When MoPAs (Cm, No. 8) (+2.4% uniaxial strain parallel to [100]) is calculated with r2SCAN meta-GGA, the lattice parameter a is 9.010 Å, the b-axis lattice constant is 3.238 Å, the length of lattice vector c is 7.635 Å, the density ρ is 6.965 g/cm³, the mean nearest-neighbour distance is 2.475 Å and the shortest Mo nearest-neighbour distance is 2.482 Å. We ran DFT (PBEsol) on TiSi2O6 (C2) (+0.5% biaxial strain in the (100) plane) and found that its lattice parameter a is 9.389 Å, its b-axis lattice constant is 4.990 Å, its length of lattice vector c is 5.717 Å, its density ρ is 2.481 g/cm³, its mean nearest-neighbour distance is 1.647 Å and its shortest Ti nearest-neighbour distance is 1.802 Å. We ran DFT (PBEsol) on Pb₂ZrTiO₆ (P4mm, No. 99) (+1.6% (001) biaxial strain) and found that its lattice parameter a is 4.054 Å, its length of lattice vector c is 8.245 Å, its density ρ is 7.959 g/cm³, its mean nearest-neighbour distance is 2.077 Å, its shortest Pb nearest-neighbour distance is 2.507 Å and its distance from lead to the furthest atom in its first coordination sphere is 2.553 Å. We ran DFT (PBE) on Sn2HgSeTe2 (P-3m1) and found that its lattice parameter a is 4.420 Å, its length of lattice vector c is 10.56 Å, its density ρ is 7.176 g/cm³, its mean nearest-neighbour distance is 3.079 Å, its shortest Hg nearest-neighbour distance is 3.115 Å and its distance from mercury to the furthest atom in its first coordination sphere is 3.115 Å.